Computed values

[HSE06-D3(BJ)//r2SCAN+rVV10] α-cristobalite SiO2(101) with 4.9 Q3 silanols (single Si-OH) per nm², reaction O-Sb(OEt)2* + H → O-Sb(OEt)* + EtOH (ligand's removal by a hydrogen atom; following O-H* + Sb(OEt)3 → O-Sb(OEt)2* + EtOH; the grafted Sb is bonded to one O of the surface), surface supercell of 1.63 nm² (remark: not checked against measurements; a lower path may exist): activation energy with respect to the adsorbed reactant = 0.56 eV, TS energy vs. separated reactants = 0.54 eV, E_b,rev referenced to the adsorbed products = 2.17 eV, effective energy barrier including the desorption step (largest climb from any state to any later state) = 0.84 eV
[RPBE//r2SCAN+rVV10] monoclinic HfO2(-111) bearing 2.3 terminal OH and 2.3 bridging OH per nm² (hydroxylated), reaction O-H* + InCp → O-In* + CpH (first ligand exchange), simulation cell of area 1.31 nm² (remark: not checked against measurements): adsorption energy E_ads of the reactant (negative = exothermic) = 0.32 eV, ΔE_rxn (separated reactants → separated products, best site found) = -0.01 eV